Computed values

Q: What does r2SCAN+rVV10 give for GaSr₆N₅ (P6₃/mcm, #193)?
A: The theoretical smallest direct gap is 0.43 eV.

Task: estimate the HSE06 result for W₃ZnK₄O₁₂ (P2₁2₁2₁, #19).
Answer: theoretical smallest direct gap 6.14 eV, theoretical fundamental gap including spin–orbit effects 6.07 eV, crystallographic density D_x 3.83 g/cm³ and energy relative to competing phases 27 meV/atom

Q: What does r2SCAN+U give for MnPdSeO6 (P-31c)?
A: The theoretical smallest direct gap is 1.62 eV.

Q: What does HSE06 give for AlZn₂AgS₄ (I4̄2m, #121)?
A: The theoretical smallest direct gap is 3.09 eV.